DFT results

Q: What does VASP (PBEsol with hybrid band edges) give for 350 °C-annealed GaSb with an AlSb content of 40% and zinc doping of 10^18 cm⁻³ (growth conditions: 520 °C, anion share 0.5, 10^−3 bar hydrogen)?
A: The common logarithm of the number of holes per cubic centimeter is 17.92, the log₁₀(compensating charge density/cm⁻³) is 13.51, the common logarithm of the solubility per cubic centimeter is 19.79 and the μ − μ_sat is -0.599 eV.

Task: estimate the HSE (33% exact exchange) defect energies in mass action result for SnSe, doped with 10^16 cm⁻³ Na, grown at 540 °C with anion share 1.
Answer: common logarithm of the number of holes per cubic centimeter 19.21 and log₁₀(compensating charge density/cm⁻³) 14.59

Task: estimate the DFT code (r2SCAN) result for a crystal of ZnSe with nitrogen doping of 10^20.7 per cm³, thermally annealed at 600 °C following 600 °C growth at anion share 0.04 under hydrogen at 10^0 bar.
Answer: common logarithm of the number of holes per cubic centimeter 20.58, common logarithm of the solubility per cubic centimeter 19.41 and μ − μ_sat 0.224 eV

Task: estimate the VASP (PBEsol with hybrid band edges) result for 10^19.55 cm⁻³ P-doped ZnTe from growth at 1000 °C and anion share 0.45.
Answer: common logarithm of the number of holes per cubic centimeter 19.54, log₁₀(compensating charge density/cm⁻³) 17.86 and μ − μ_sat 0.184 eV

Q: What does VASP (PBEsol with hybrid band edges) give for 10^17.9 cm⁻³ As-doped ZnTe from growth at 700 °C and anion share 0.5?
A: The common logarithm of the number of holes per cubic centimeter is 17.76, the acceptor depth is 0.0495 eV, the log₁₀(compensating charge density/cm⁻³) is 14.1 and the μ − μ_sat is -0.216 eV.

Task: estimate the HSE06 defect energies in mass action result for boron-doped 4H-SiC with a doping concentration of 10^19.1 cm⁻³, grown at 2200 °C, an anion share of 1 and a hydrogen pressure of 10^−1 bar (remark: hydrogen from H2 or its compound with the anion, whichever gives it the lower chemical potential).
Answer: common logarithm of the number of holes per cubic centimeter 17.71, common logarithm of the solubility per cubic centimeter 19.49 and μ − μ_sat -0.325 eV

Q: What does VASP (PBEsol with hybrid band edges) give for 575 °C-annealed BP with a BAs content of 40% and beryllium doping of 10^17.15 cm⁻³ (growth conditions: 900 °C, anion share 0, 10^−3 bar hydrogen)?
A: The common logarithm of the number of holes per cubic centimeter is 17.08, the acceptor depth is 0.0665 eV and the μ − μ_sat is -0.678 eV.

Q: What does VASP (PBEsol with hybrid band edges) give for Ge grown at 700 °C and doped with Ga to 10^16.1 cm⁻³?
A: The common logarithm of the number of holes per cubic centimeter is 16.10 and the acceptor depth is 0.00817 eV.

Task: estimate the DFT code (r2SCAN) result for 10^20.38 cm⁻³ Nb-doped WS2 from growth at 900 °C and anion share 0.75.
Answer: common logarithm of the number of holes per cubic centimeter 20.38, acceptor depth 0.110 eV and μ − μ_sat -0.214 eV

Task: estimate the DFT code (r2SCAN) result for a crystal of InP with magnesium doping of 10^17.05 per cm³, thermally annealed at 600 °C following 800 °C growth at anion share 0.7 under hydrogen at 10^−4 bar.
Answer: common logarithm of the number of holes per cubic centimeter 17.03, acceptor depth 0.0331 eV, log₁₀(compensating charge density/cm⁻³) 12.21 and μ − μ_sat -0.767 eV

Q: What does VASP (PBEsol with hybrid band edges) give for 300 °C-grown SnS + 50% SnSe alloy (anion share 1, Na dopant at 10^18.6 atoms/cm³)?
A: The common logarithm of the number of holes per cubic centimeter is 18.62, the acceptor depth is 0.00151 eV, the common logarithm of the solubility per cubic centimeter is 19.56 and the μ − μ_sat is -0.231 eV.

Q: What does our DFT code (r2SCAN) give for cubic BN doped with beryllium to a concentration of 10^19.3 cm⁻³ and grown at 1700 °C, anion share 1 and a hydrogen pressure of 10^0 bar (remark: hydrogen from H2 or its compound with the anion, whichever gives it the lower chemical potential)?
A: The common logarithm of the number of holes per cubic centimeter is 18.70, the common logarithm of the solubility per cubic centimeter is 19.79 and the μ − μ_sat is -0.395 eV.